DFT results

Task: estimate the PBEsol result for Ti2PdAu (Pmm2) (+1.5% uniaxial strain along [001]).
Answer: distance from Pd to its farthest first-shell neighbor 2.912 Å and average transverse strain -0.431 %

Q: What does r2SCAN give for Ga<sub>6</sub>PAs<sub>5</sub> (P3m1)?
A: The electron effective mass m* is 0.14 m0.

Q: What does SevenNet-l3i5 (machine-learned potential) give for Al<sub>2</sub>NP (P3m1)?
A: The atomic volume is 15 Å3/atom.

Task: estimate the r2SCAN result for GaNbC<sub>2</sub> (P6<sub>3</sub>mc) (remark: doubtful: it includes the strain energy of another functional's geometry).
Answer: ΔE<sub>f</sub> 0.2 eV/atom

Task: estimate the MACE-MPA-0 (machine-learned potential) result for Pd<sub>2</sub>NiAg<sub>2</sub>Cu<sub>7</sub> (Pmm2).
Answer: lowest optical-branch frequency at the BZ center (negative for an imaginary mode) 69.57 cm-1

Task: estimate the r2SCAN result for perovskite Ti<sub>3</sub>AlN.
Answer: ΔE<sub>f</sub> -1.0 eV/atom

Q: What does GFN1-xTB (tight binding) give for PbSi<sub>5</sub>C<sub>6</sub> (P3m1) (-3.6% isotropic strain within the (0001) plane)?
A: The computed min. direct gap is 1.970 eV.

Task: estimate the PET-OMat-S (machine-learned potential) result for HfZrNi<sub>2</sub>Si<sub>4</sub> (Pm).
Answer: ΔE<sub>f</sub> -0.6 eV/atom

Q: What does PBE+D3(BJ) give for ZrS<sub>2</sub> (P-3m1) (-2.25% isotropic strain within the (0001) plane)?
A: The strain-induced change in total energy is 11.85 meV atom⁻¹ and the direction-averaged in-plane stress σ<sub>ip</sub> (positive for tension) is -3.933 GPa.

Q: What does PET-OMAD-S (machine-learned potential) give for RuCu (Pm-3m)?
A: The atomic volume is 12 Å3/atom.

Q: What does revPBE give for PbSrZr<sub>2</sub>O<sub>6</sub> (I-42m) (remark: doubtful: it includes the strain energy of another functional's geometry)?
A: The ΔE<sub>f</sub> is -2.8 eV/atom.

Task: estimate the MACE-MPA-0 (machine-learned potential) result for Sr<sub>2</sub>TiNbO<sub>6</sub> (P4/mmm) (-2% isotropic strain within the (001) plane).
Answer: atomic volume 13 Å3/atom

Task: estimate the PBE0@PBE result for HfZrO<sub>4</sub> (Pc).
Answer: computed min. direct gap 6.523 eV

Q: What does PBEsol give for NbMoPt<sub>6</sub> (P-6m2) (lattice parameters set to NbMoCo<sub>6</sub> values)?
A: The density of states within about 0.2 eV of the Fermi energy is 0.694 states/eV per atom.

Q: What does PBE give for In<sub>3</sub>GaAs<sub>2</sub>Bi<sub>2</sub> (P-4m2) (lattice parameters set to In<sub>3</sub>GaAs<sub>2</sub>Sb<sub>2</sub> values)?
A: The bulk modulus B<sub>0</sub> is 50 GPa.

Q: What does PBEsol give for RbBiTe<sub>2</sub> (P6<sub>3</sub>/mmc)?
A: The lattice constant a is 4.527 Å, the lattice parameter c is 17.00 Å, the theoretical density is 6.048 g/cm^3 and the mean distance to the closest neighbouring atom is 3.261 Å.